Simulation summary

Q: What does the study of doping limits (r2SCAN, against HSE06's band edges) give for Mg3MoN4 (Pmn21)?
A: The p-type doping limit above the valence-band top is 1.17 eV, the n-type doping limit below the conduction-band bottom is 0.00 eV and the lower doping limit is 0.00 eV.

Q: What does the study of doping limits (r2SCAN, against HSE06's band edges) give for ZnBeTe2 (Pna21)?
A: The p-type doping limit above the valence-band top is -0.77 eV and the n-type doping limit below the conduction-band bottom is 0.97 eV.

Task: estimate the the study of doping limits (r2SCAN+rVV10, against HSE06's band edges) result for ZnMg$_3$TeSe$_3$ (P3m1).
Answer: p-type doping limit above the valence-band top -0.44 eV, n-type doping limit below the conduction-band bottom 0.21 eV and higher doping limit 0.21 eV

Task: estimate the the study of doping limits (r2SCAN, against HSE06's band edges) result for Sn$_5$B$_2$O$_{13}$ (P2).
Answer: p-type doping limit above the valence-band top 1.40 eV

Task: estimate the the study of doping limits (r2SCAN+rVV10, against HSE06's band edges) result for barium tritelluride (P$\bar{4}$2$_1$m).
Answer: p-type doping limit above the valence-band top -0.09 eV

Task: estimate the the study of doping limits (r2SCAN+rVV10, against HSE06's band edges) result for Al$_5$LiSb$_4$Te$_2$ (C2).
Answer: p-type doping limit above the valence-band top 0.76 eV, n-type doping limit below the conduction-band bottom 0.70 eV and lower doping limit 0.70 eV

Q: What does the study of doping limits (r2SCAN, against HSE06's band edges) give for Lu$_2$BaSe$_4$ (Pnma)?
A: The p-type doping limit above the valence-band top is -0.60 eV, the n-type doping limit below the conduction-band bottom is -1.00 eV and the higher doping limit is -0.60 eV.

Task: estimate the the study of doping limits (r2SCAN+rVV10, against HSE06's band edges) result for AuGaS2 (Ibam).
Answer: p-type doping limit above the valence-band top -1.23 eV and n-type doping limit below the conduction-band bottom 0.62 eV

Q: What does the study of doping limits (r2SCAN, against HSE06's band edges) give for CuLa$_{15}$O$_{24}$ (I4/m)?
A: The p-type doping limit above the valence-band top is 1.10 eV.

Q: What does the study of doping limits (r2SCAN, against HSE06's band edges) give for Sn$_3$HfO$_8$ (Cmmm)?
A: The p-type doping limit above the valence-band top is 0.64 eV.

Task: estimate the the study of doping limits (r2SCAN, against HSE06's band edges) result for Zn4TeS3 (R3m).
Answer: p-type doping limit above the valence-band top -1.06 eV and n-type doping limit below the conduction-band bottom 0.11 eV

Task: estimate the the study of doping limits (r2SCAN+rVV10, against HSE06's band edges) result for Hg$_{18}$GeS$_{20}$ (P$\bar{4}$2m).
Answer: p-type doping limit above the valence-band top 0.53 eV and n-type doping limit below the conduction-band bottom -0.78 eV

Task: estimate the the study of doping limits (r2SCAN+rVV10, against HSE06's band edges) result for m-gallium telluride.
Answer: p-type doping limit above the valence-band top -0.69 eV and n-type doping limit below the conduction-band bottom 0.08 eV

Q: What does the study of doping limits (r2SCAN+rVV10, against HSE06's band edges) give for 2H-molybdenum ditelluride (P6$_3$/mmc)?
A: The p-type doping limit above the valence-band top is -1.20 eV and the n-type doping limit below the conduction-band bottom is -0.86 eV.

Q: What does the study of doping limits (r2SCAN+rVV10, against HSE06's band edges) give for PbCa$_3$Sr$_2$S$_6$ (C2/m)?
A: The p-type doping limit above the valence-band top is 0.07 eV and the n-type doping limit below the conduction-band bottom is 0.83 eV.

Task: estimate the the study of doping limits (r2SCAN, against HSE06's band edges) result for HgLu$_2$O$_4$ (C2/m).
Answer: p-type doping limit above the valence-band top 1.09 eV

Task: estimate the the study of doping limits (r2SCAN+rVV10, against HSE06's band edges) result for InMg$_2$NaTe$_4$ (I$\bar{4}$2m).
Answer: p-type doping limit above the valence-band top 1.10 eV, n-type doping limit below the conduction-band bottom 0.74 eV and lower doping limit 0.74 eV

Task: estimate the the study of doping limits (r2SCAN, against HSE06's band edges) result for indium oxide (R$\bar{3}$).
Answer: p-type doping limit above the valence-band top 1.02 eV and n-type doping limit below the conduction-band bottom -2.07 eV

Task: estimate the the study of doping limits (r2SCAN+rVV10, against HSE06's band edges) result for CsCaSb (P4/nmm).
Answer: p-type doping limit above the valence-band top 0.00 eV and n-type doping limit below the conduction-band bottom -0.45 eV

Q: What does the study of doping limits (r2SCAN, against HSE06's band edges) give for SrCaAgIO6 (P21)?
A: The p-type doping limit above the valence-band top is 1.01 eV.

Q: What does the study of doping limits (r2SCAN+rVV10, against HSE06's band edges) give for CuSe (Pbca)?
A: The p-type doping limit above the valence-band top is -1.52 eV.

Task: estimate the the study of doping limits (r2SCAN, against HSE06's band edges) result for TiCu$_2$CaO$_4$ (C2/c).
Answer: p-type doping limit above the valence-band top 0.03 eV and n-type doping limit below the conduction-band bottom 1.41 eV

Q: What does the study of doping limits (r2SCAN, against HSE06's band edges) give for ε-Bi2O3 (Pccn)?
A: The p-type doping limit above the valence-band top is 1.21 eV and the n-type doping limit below the conduction-band bottom is 0.55 eV.

Task: estimate the the study of doping limits (r2SCAN+rVV10, against HSE06's band edges) result for AlGaS$_2$ (R3m).
Answer: p-type doping limit above the valence-band top -0.05 eV, n-type doping limit below the conduction-band bottom -0.25 eV and lower doping limit -0.25 eV

Q: What does the study of doping limits (r2SCAN+rVV10, against HSE06's band edges) give for InLaSe$_2$ (R$\bar{3}$m)?
A: The p-type doping limit above the valence-band top is 0.08 eV.

Q: What does the study of doping limits (r2SCAN, against HSE06's band edges) give for Nb$_4$MgLi$_2$O$_8$ (P2/m)?
A: The p-type doping limit above the valence-band top is 0.11 eV and the n-type doping limit below the conduction-band bottom is 1.42 eV.

Q: What does the study of doping limits (r2SCAN+rVV10, against HSE06's band edges) give for CdZnSeS (Pna21)?
A: The p-type doping limit above the valence-band top is -0.29 eV, the n-type doping limit below the conduction-band bottom is -0.37 eV and the higher doping limit is -0.29 eV.

Task: estimate the the study of doping limits (r2SCAN+rVV10, against HSE06's band edges) result for GaIn$_3$Se$_3$ (Pnnm).
Answer: p-type doping limit above the valence-band top 0.18 eV and n-type doping limit below the conduction-band bottom 0.04 eV

Task: estimate the the study of doping limits (r2SCAN+rVV10, against HSE06's band edges) result for Cl10PtSc6 (P-1).
Answer: p-type doping limit above the valence-band top -0.67 eV and n-type doping limit below the conduction-band bottom -0.08 eV

Q: What does the study of doping limits (r2SCAN+rVV10, against HSE06's band edges) give for Ge2PbRb4Sn (I-4)?
A: The p-type doping limit above the valence-band top is -0.52 eV and the n-type doping limit below the conduction-band bottom is -0.19 eV.

Q: What does the study of doping limits (r2SCAN, against HSE06's band edges) give for zinc-blende lanthanum nitride?
A: The p-type doping limit above the valence-band top is 0.55 eV and the n-type doping limit below the conduction-band bottom is -0.55 eV.

Task: estimate the the study of doping limits (r2SCAN, against HSE06's band edges) result for GeSi5 (Cmc21).
Answer: p-type doping limit above the valence-band top -1.52 eV